| formula | symmetry | case | method | calculated energy band gap [eV] |
|---|---|---|---|---|
| In4SbP3 | Cm | - | AM05 | 0.00 |
| Zn$_2$CdSSe$_2$ | Cm | under uniaxial strain of +2% in the [100] direction | DFT (r2SCAN) | 1.49 |
| Zr$_3$TiO$_8$ | I$\bar{4}$2m | - | r2SCANh | 4.80 |
| CrBa$_2$SbO$_6$ | Fm$\bar{3}$m | - | DFT-PBEsol | 0.00 |
| Ni$_2$TiTaGe$_4$ | P4mm | at 10 GPa | HSE12s | 0.00 |
| AlGa$_3$Sb$_4$ | Cm | - | PBE0 | 1.09 |
| Cd$_4$MgTe$_5$ | I$\bar{4}$m2 | -3% biaxial strain in (001), no Poisson relaxation | r2SCANh | 2.15 |
| Ca$_2$P | Pnnm | - | DFT (r2SCAN) | 0.00 |
| Ge$_3$C | R$\bar{3}$m | same cell size and shape as Si$_3$C | hybrid DFT (HSE06) | 0.00 |
| AlNbZrC | P6$_3$mc | - | SCAN+rVV10 | 0.00 |
| Zr3Ta2AlC2 | P3m1 | - | SCAN | 0.00 |
| MgAg2SiSe4 | I-42m | - | r2SCAN+SOC | 1.23 |